Simulation summary

According to HSE06, potassium peroxide (#64) (under uniaxial strain of -0.75% in the [100] direction) has a calculated energy band gap of 4.02 eV.

According to PBEsol, lutetium scandate (#160) has a formation energy of -3.57 eV per atom.

At the rSCAN level, InCuRbF6 (#149) shows a magnetization M of 0.11 μB/atom.

According to PBEsol, InLaCa2S4 (#10) has a volume of 24.5 A^3/atom.